zinc-blende Si<sub>0.5</sub>Ge<sub>0.5</sub>, +2.4% isotropic strain within the (111) plane
functional: LC-ωPBE
volume: 21.1 Å³ per atom

MgScPt (Cmcm), -4.5% isotropic strain within the (001) plane
functional: rev-vdW-DF2
volume: 18.0 Å³ per atom

In<sub>6</sub>S<sub>2</sub>Se<sub>2</sub>Te<sub>5</sub> (C2/m)
functional: r2SCAN+D3(BJ)
volume: 28.6 Å³ per atom

VSnS<sub>3</sub>Te (P3m1)
functional: LDA
volume: 20.5 Å³ per atom